DFT results

When P₅Se₃Zr₄ (space group No. 99) is calculated with r²SCAN+rVV10, the mass density is 5.85 g/cm3, the energy relative to competing phases is 27 meV atom⁻¹, the E_coh is 5.41 eV per atom and the N(EF) is 0.24 per eV per atom.
When O₃PTl (space group No. 20) is calculated with r²SCAN+rVV10, the mass density is 5.89 g/cm3 and the E_coh is 4.88 eV per atom.
When SiVZr (space group No. 139) is calculated with r2SCAN, the net spin moment is 0.00 μ_B/atom.
We ran r2SCAN on Cu₂N₂Th (space group No. 164) and found that its mean atomic volume is 13.2 Å3/atom.